First-principles data

compound & space group & theory & result \\
\hline
YSc(AsO4)2 & I-4m2 & r2SCAN & largest longitudinal e 0.21 C/m²; largest longitudinal d 1.4 pC/N; largest shear d 3.7 pC/N; size of hydrostatic d 0.0 pC/N; largest longitudinal g 13.3 mV m/N; largest thickness coupling k2 0.2 % \\
KBi(SO4)Cl2 & P212121 & r2SCAN & largest longitudinal e 0.10 C/m²; largest longitudinal d 4.5 pC/N; largest shear d 16.0 pC/N; size of hydrostatic d 0.0 pC/N; largest longitudinal g 43.9 mV m/N; largest thickness coupling k2 0.3 % \\
NaScP2S6 & Fdd2 & r2SCAN & largest longitudinal e 0.06 C/m²; size of hydrostatic d 2.9 pC/N; largest thickness coupling k2 0.2 %; largest shear thickness coupling k2 0.6 %; largest clamped film e31f 0.07 C/m²; largest harvesting figure 0.08 GPa \\
Be3Mn4Ge3O12S & P-43n & r2SCAN+U and HSE06 & largest longitudinal e 0.13 C/m²; largest longitudinal d 1.3 pC/N; largest shear d 2.3 pC/N; size of hydrostatic d 0.0 pC/N; largest longitudinal g 21.9 mV m/N; largest thickness coupling k2 0.2 % \\
ordered MoSe1.5S0.5 & P3m1 & r2SCAN+rVV10 and r2SCAN & largest longitudinal e 0.14 C/m²; largest longitudinal d 2.9 pC/N; largest shear d 2.1 pC/N; size of hydrostatic d 2.8 pC/N; largest longitudinal g 49.5 mV m/N; largest thickness coupling k2 0.7 % \\
BaPdTeO6 & P312 & r2SCAN & largest longitudinal e 0.34 C/m²; largest longitudinal d 4.2 pC/N; largest shear d 9.1 pC/N; size of hydrostatic d 0.0 pC/N; largest longitudinal g 40.7 mV m/N; largest thickness coupling k2 0.6 % \\
Ag2CdSiTe2Se2 & C2 & r2SCAN+rVV10 and r2SCAN & largest longitudinal e 0.24 C/m²; largest longitudinal d 6.7 pC/N; largest shear d 11.6 pC/N; size of hydrostatic d 0.7 pC/N; largest longitudinal g 68.4 mV m/N; largest thickness coupling k2 0.9 % \\
ZnBeTe2 & Pna21 & r2SCAN+rVV10 and r2SCAN & largest longitudinal e 0.19 C/m²; largest longitudinal d 1.8 pC/N; largest shear d 2.0 pC/N; size of hydrostatic d 0.6 pC/N; largest longitudinal g 21.0 mV m/N; largest thickness coupling k2 0.3 % \\
TaSb3O8 & Pc & r2SCAN & largest longitudinal e 1.31 C/m²; largest longitudinal d 9.3 pC/N; largest shear d 13.3 pC/N; size of hydrostatic d 12.3 pC/N; largest longitudinal g 34.7 mV m/N; largest thickness coupling k2 3.7 % \\
Sr2ScInS5 & Cmc21 & r2SCAN & largest longitudinal e 0.69 C/m²; largest longitudinal d 9.6 pC/N; largest shear d 8.0 pC/N; size of hydrostatic d 10.3 pC/N; largest longitudinal g 69.4 mV m/N; largest thickness coupling k2 5.0 % \\
KLiSO4 & P31c & r2SCAN & largest longitudinal e 0.21 C/m²; size of hydrostatic d 0.9 pC/N; largest thickness coupling k2 1.1 %; largest shear thickness coupling k2 2.6 %; largest clamped film e31f 0.18 C/m²; largest harvesting figure 0.71 GPa \\
CuZn2InSe4 & I-42m & r2SCAN & largest longitudinal e 0.06 C/m²; largest longitudinal d 0.8 pC/N; largest shear d 2.4 pC/N; size of hydrostatic d 0.0 pC/N; largest longitudinal g 8.5 mV m/N; largest thickness coupling k2 0.0 % \\